According to HSE06, a complex of a C-for-O substitution and an O-site vacancy (C_O–V_O) in monoclinic zirconium(IV) oxide (P2_1/c, #14) (charge -1, spin 1/2, on the O site with 4 Zr at a mean 2.21 Å and the O site with 3 Zr at a mean 2.09 Å, about C1 symmetry, nucleus: Zr with 7 O at 2.06 to 2.28 Å, 3.39 Å from the atom with the most spin) (remark: hardly checked against measurements for such a metal; much of the isotropic part may be the PAW potential's error; the isotropic part is numerically unsure by about 3 MHz; the orbital term is left out, and may be large; the isotropic part lacks core polarization) has an isotropic ⁹¹Zr hyperfine coupling a of -9.72 MHz.